DFT results

At the DD-RSH-CAM level, an oxygen substitutional on silicon in FeSi-type RuSi (space group P213, no. 198) shows a distance from the O atom to its nearest neighbour, Ru (charge 0) of 1.99 Å and a displacement of the O atom from the lattice site (charge 0) of 0.50 Å.